DFT results

tetragonal Fe (I4/mmm), point defect Co_Fe, 1 in 32 by AM05 (remark: doubtful: it includes the strain energy of another functional's geometry) → energy of substitution 0.14 eV